PBEsol+D3(BJ)+U gives Zn4SSeTe2 [No. 121] a directionally averaged hole effective mass (harmonic mean) of 0.253 mₑ.
LDA gives KRbZrClI3Br2 [No. 1] (remark: doubtful) a directionally averaged hole effective mass (harmonic mean) of 1.181 mₑ.
r²SCAN gives AgSc3As2Se2 [No. 115] a directionally averaged hole effective mass (harmonic mean) of 1.023 mₑ.
r²SCAN+rVV10 predicts that NaCd2InSe3S [No. 8] has a directionally averaged hole effective mass (harmonic mean) of 0.403 mₑ.
GGA-PBEsol gives Rb2K2OBr2 [No. 139] (remark: doubtful) a directionally averaged hole effective mass (harmonic mean) of 1.484 mₑ.
optB88-vdW gives AlGa3S2Te4 [P1] a directionally averaged hole effective mass (harmonic mean) of 0.440 mₑ.
PBEsol+D3 gives MgZn2In2Se6 [No. 1] a directionally averaged hole effective mass (harmonic mean) of 0.297 mₑ and an enthalpy of mixing ΔH_mix from the R3 end members Zn3In2Se6 and Mg3In2Se6 of -1.998 meV per atom.
GGA-PBEsol gives GaAl4BN6 [Cm] a directionally averaged hole effective mass (harmonic mean) of 0.753 mₑ.